First-principles data

formula  case  theory  ⟨dNN⟩ [Å]  thickness t measured between outermost atomic centres [Å]  shortest interatomic distance between a substituted site and the remainder of the film [Å]
Ta2O5  (010) film, about 13 Å thick, with Se for the outermost O  PBE  2.123  13.83  2.579